Calculated properties

When ruthenium on the rhodium site (Ru_Rh) in La6RhCo intermetallic (R-3) (1 out of 4) is calculated with PBEsol, the substitution energy is 0.72 eV.

When the (010) surface of Mg2Cd3STe4 (Cm) (9.0 Å film) is calculated with r²SCAN, the electron affinity is 3.52 eV.